Q: What does r²SCAN+rVV10 give for the etch step (*Si)GeH(OH)2 → *Si(OH) + GeH(OH)(g) (GeH(OH) leaving) on Si(111):H (1 H per top Si) (cell area 1.15 nm²) (remark: this method missed its lab check on barriers)?
A: The reaction barrier height is 1.15 eV and the overall reaction barrier, taken as the greatest climb from any state to a later one on the energy profile including desorption is 1.19 eV.

Q: What does HSE06-D3(BJ)//r²SCAN+rVV10 give for the reaction O-H* + B2H6 → O-BH2* + BH3* + H2 (with further changes of bonds) on a-SiO2 with an OH site density of 4.1 sites/nm² (surface cell area 1.45 nm²) (remark: r2SCAN+rVV10 missed its lab check on barriers; one patch of a glass that a learned potential made; other bonds change too; the slab has a lower form)?
A: The barrier height measured from the adsorbed state is 0.95 eV and the transition-state level, with the zero of energy at the separated reactants is 0.51 eV.